| Formula | Symmetry | System | Theory | Remark | Result | observed |
|---|---|---|---|---|---|---|
| TiO₂ (titania) | P4₂/nmc, no. 137 | in the ZrO₂ lattice | GW (G₀W₀@PBE) | - | calculated bandgap energy 2.7 eV | unstrained TiO2 (phase not stated): band gap 3.0 eV (bulk) |
| FePd (iron palladium) | Pm3̄m, no. 221 | - | PET-OMat-S (machine-learned potential) | not the ground state | average volume per atom 14 Å^3/atom | - |
| Ga₅BAs₆ | P3m1, no. 156 | - | DFT-LDA | - | average volume per atom 21 Å^3/atom | - |
| PdGeAs | F4̄3m, no. 216 | - | GGA-PBE | without LO-TO splitting | highest optical phonon frequency at Γ 160 1/cm | - |
| Zr₄S₅Se₃ | - | sheet, +1.6% in-plane biaxial strain | DFT-LDA | - | electron affinity (EA) 5.5 eV | - |
| Y2Cl3 | C2/m | +3.6% biaxial strain in the (001) plane, other dimensions held | PET-OMat-S+D3(BJ) (machine-learned potential) | - | strain energy per atom 12.79 meV atom⁻¹; average in-plane stress (σxx + σyy)/2 (tensile > 0) 2.012 GPa | - |
| Y₂FeSi₂ | C2/m, no. 12 | - | GGA-PBE | - | calculated lowest unoccupied minus highest occupied band energy on the Brillouin-zone sampling grid (can exceed the band gap, 0 if smaller than 0.1 eV) 0.00 eV | - |
| fluorite-type CoSi2 | Fm-3m | -3% biaxial strain in the (001) plane | rSCAN | - | DOS near EF (about ±0.2 eV) 0.324 states/eV per atom; average band velocity magnitude at EF 7.693 10⁵ m/s | - |